AlPd6Te (P4/mmm) was studied in r²SCAN, where its imaginary part of the dielectric constant due to interband transitions at 3 eV equals 13 and its imaginary part of the dielectric constant due to interband transitions at 5 eV equals 6.0.
Within r²SCAN, In3CuPd2Sc3 (P-62m) is found to have an imaginary part of the dielectric constant due to interband transitions at 3 eV of 14 and an imaginary part of the dielectric constant due to interband transitions at 5 eV of 8.2.
Within r²SCAN, ScYGe2 (Pmc2_1) is found to have an imaginary part of the dielectric constant due to interband transitions at 3 eV of 17 and an imaginary part of the dielectric constant due to interband transitions at 5 eV of 10.
AuNbHf2 (P4/mmm) was studied in r²SCAN, where its imaginary part of the dielectric constant due to interband transitions at 0.5 eV equals 57, its imaginary part of the dielectric constant due to interband transitions at 0.75 eV equals 42, its imaginary part of the dielectric constant due to interband transitions at 1 eV equals 42, its imaginary part of the dielectric constant due to interband transitions at 1.25 eV equals 26, its imaginary part of the dielectric constant due to interband transitions at 1.5 eV equals 18 and its imaginary part of the dielectric constant due to interband transitions at 2 eV equals 18.
ZnRuSc (I4mm) was studied in r²SCAN, where its imaginary part of the dielectric constant due to interband transitions at 3 eV equals 21 and its imaginary part of the dielectric constant due to interband transitions at 5 eV equals 9.4.
Within r²SCAN, GaPdSc2 (Pmma) is found to have an imaginary part of the dielectric constant due to interband transitions at 3 eV of 11 and an imaginary part of the dielectric constant due to interband transitions at 5 eV of 11.
Within r²SCAN, Y2Cu2In3 (C2/m) is found to have an imaginary part of the dielectric constant due to interband transitions at 3 eV of 11 and an imaginary part of the dielectric constant due to interband transitions at 5 eV of 7.5.
Within r²SCAN, Pt3Sn (P63/mmc) is found to have an imaginary part of the dielectric constant due to interband transitions at 3 eV of 14 and an imaginary part of the dielectric constant due to interband transitions at 5 eV of 7.4.
Within r²SCAN, Mg5SrSi2 (Immm) is found to have an imaginary part of the dielectric constant due to interband transitions at 0.5 eV of 19, an imaginary part of the dielectric constant due to interband transitions at 0.75 eV of 24, an imaginary part of the dielectric constant due to interband transitions at 1 eV of 23, an imaginary part of the dielectric constant due to interband transitions at 1.25 eV of 21, an imaginary part of the dielectric constant due to interband transitions at 1.5 eV of 18 and an imaginary part of the dielectric constant due to interband transitions at 2 eV of 24.
Within r²SCAN, ordered Ta0.25Nb0.75Mn (P4/mmm) is found to have an imaginary part of the dielectric constant due to interband transitions at 3 eV of 29 and an imaginary part of the dielectric constant due to interband transitions at 5 eV of 19.
TlNi4Yb (F-43m) was studied in r²SCAN, where its imaginary part of the dielectric constant due to interband transitions at 0.5 eV equals 86, its imaginary part of the dielectric constant due to interband transitions at 0.75 eV equals 68, its imaginary part of the dielectric constant due to interband transitions at 1 eV equals 41, its imaginary part of the dielectric constant due to interband transitions at 1.25 eV equals 44, its imaginary part of the dielectric constant due to interband transitions at 1.5 eV equals 32 and its imaginary part of the dielectric constant due to interband transitions at 2 eV equals 15.
RhTi2N (R-3m) was studied in r²SCAN, where its imaginary part of the dielectric constant due to interband transitions at 0.5 eV equals 69, its imaginary part of the dielectric constant due to interband transitions at 0.75 eV equals 70, its imaginary part of the dielectric constant due to interband transitions at 1 eV equals 46, its imaginary part of the dielectric constant due to interband transitions at 1.25 eV equals 34, its imaginary part of the dielectric constant due to interband transitions at 1.5 eV equals 28 and its imaginary part of the dielectric constant due to interband transitions at 2 eV equals 21.
Ag5Cu3 (P4mm) was studied in r²SCAN, where its imaginary part of the dielectric constant due to interband transitions at 0.5 eV equals 23, its imaginary part of the dielectric constant due to interband transitions at 0.75 eV equals 20, its imaginary part of the dielectric constant due to interband transitions at 1 eV equals 5.9, its imaginary part of the dielectric constant due to interband transitions at 1.25 eV equals 2.5, its imaginary part of the dielectric constant due to interband transitions at 1.5 eV equals 1.4 and its imaginary part of the dielectric constant due to interband transitions at 2 eV equals 2.0.
Within r²SCAN, Zn3Sc (Cmcm) is found to have an imaginary part of the dielectric constant due to interband transitions at 3 eV of 10 and an imaginary part of the dielectric constant due to interband transitions at 5 eV of 11.
GaRh2 (I4/mmm) was studied in r²SCAN, where its imaginary part of the dielectric constant due to interband transitions at 0.5 eV equals 66, its imaginary part of the dielectric constant due to interband transitions at 0.75 eV equals 46, its imaginary part of the dielectric constant due to interband transitions at 1 eV equals 37, its imaginary part of the dielectric constant due to interband transitions at 1.25 eV equals 29, its imaginary part of the dielectric constant due to interband transitions at 1.5 eV equals 23 and its imaginary part of the dielectric constant due to interband transitions at 2 eV equals 26.
Pt2PdSc3 (P4/mmm) was studied in r²SCAN, where its imaginary part of the dielectric constant due to interband transitions at 0.5 eV equals 13, its imaginary part of the dielectric constant due to interband transitions at 0.75 eV equals 8.7, its imaginary part of the dielectric constant due to interband transitions at 1 eV equals 9.9, its imaginary part of the dielectric constant due to interband transitions at 1.25 eV equals 9.6, its imaginary part of the dielectric constant due to interband transitions at 1.5 eV equals 7.1 and its imaginary part of the dielectric constant due to interband transitions at 2 eV equals 5.8.
Ag15Mg2Sr2 (R-3m) was studied in r²SCAN, where its imaginary part of the dielectric constant due to interband transitions at 3 eV equals 1.4 and its imaginary part of the dielectric constant due to interband transitions at 5 eV equals 3.8.
IrRhSr (Imma) was studied in r²SCAN, where its imaginary part of the dielectric constant due to interband transitions at 3 eV equals 9.3 and its imaginary part of the dielectric constant due to interband transitions at 5 eV equals 6.4.
Within r²SCAN, phi-In2Ag (I4/mcm) is found to have an imaginary part of the dielectric constant due to interband transitions at 0.5 eV of 90, an imaginary part of the dielectric constant due to interband transitions at 0.75 eV of 64, an imaginary part of the dielectric constant due to interband transitions at 1 eV of 50, an imaginary part of the dielectric constant due to interband transitions at 1.25 eV of 35, an imaginary part of the dielectric constant due to interband transitions at 1.5 eV of 32 and an imaginary part of the dielectric constant due to interband transitions at 2 eV of 18.
Ru4PdAl5 (P4/mmm) was studied in r²SCAN, where its imaginary part of the dielectric constant due to interband transitions at 0.5 eV equals 59, its imaginary part of the dielectric constant due to interband transitions at 0.75 eV equals 24, its imaginary part of the dielectric constant due to interband transitions at 1 eV equals 19, its imaginary part of the dielectric constant due to interband transitions at 1.25 eV equals 9.1, its imaginary part of the dielectric constant due to interband transitions at 1.5 eV equals 6.4 and its imaginary part of the dielectric constant due to interband transitions at 2 eV equals 6.8.
PdRh8La3 (R-3m) was studied in r²SCAN, where its imaginary part of the dielectric constant due to interband transitions at 0.5 eV equals 77, its imaginary part of the dielectric constant due to interband transitions at 0.75 eV equals 46, its imaginary part of the dielectric constant due to interband transitions at 1 eV equals 45, its imaginary part of the dielectric constant due to interband transitions at 1.25 eV equals 44, its imaginary part of the dielectric constant due to interband transitions at 1.5 eV equals 43 and its imaginary part of the dielectric constant due to interband transitions at 2 eV equals 28.
NbSe3 (P21/m) was studied in r2SCAN+rVV10, where its imaginary part of the dielectric constant due to interband transitions at 0.5 eV equals 12, its imaginary part of the dielectric constant due to interband transitions at 0.75 eV equals 8.8, its imaginary part of the dielectric constant due to interband transitions at 1 eV equals 8.1, its imaginary part of the dielectric constant due to interband transitions at 1.25 eV equals 7.4, its imaginary part of the dielectric constant due to interband transitions at 1.5 eV equals 6.4 and its imaginary part of the dielectric constant due to interband transitions at 2 eV equals 5.4.
CaIrAs (Cmcm) was studied in r²SCAN, where its imaginary part of the dielectric constant due to interband transitions at 3 eV equals 8.5 and its imaginary part of the dielectric constant due to interband transitions at 5 eV equals 8.5.
Within r²SCAN, ZrTa2Tc3 (P4/mmm) is found to have an imaginary part of the dielectric constant due to interband transitions at 0.5 eV of 30, an imaginary part of the dielectric constant due to interband transitions at 0.75 eV of 13, an imaginary part of the dielectric constant due to interband transitions at 1 eV of 13, an imaginary part of the dielectric constant due to interband transitions at 1.25 eV of 11, an imaginary part of the dielectric constant due to interband transitions at 1.5 eV of 13 and an imaginary part of the dielectric constant due to interband transitions at 2 eV of 27.